Calculated properties

CaMnFeThO6 [P21] was studied in DFT (r2SCAN), where its density equals 6.78 g/cm³ and its cohesive energy equals 6.14 eV/atom. Within r2SCAN+rVV10, BiSnF5 [C2, No. 5] is found to have a magnetic moment of 0.00 μB/atom. CrOsO4 [P2/c, No. 13] (transition: Néel) was studied in r2SCAN linear response, Monte Carlo, where its Néel temperature by linear response equals 396 K. antiperovskite Ce3AlN [Pm-3m, No. 221] was studied in DFT (r2SCAN) (remark: the magnetic order is undecided), where its magnetic moment equals 0.54 μB/atom. ZnSeI4 [I-4] was studied in DFT (r2SCAN), where its formation energy equals -0.27 eV/atom. Within r2SCAN+rVV10, MoTcBr7 [C2/m, No. 12] is found to have a formation energy of -0.65 eV/atom. Within hybrid DFT (HSE06), GaF [P4/nmm, No. 129] (spin-restricted) is found to have a formation energy of -1.57 eV/atom. Y2Ti3B2 [Pmmn, No. 59] was studied in DFT (r2SCAN), where its volume equals 17.2 Å³/atom.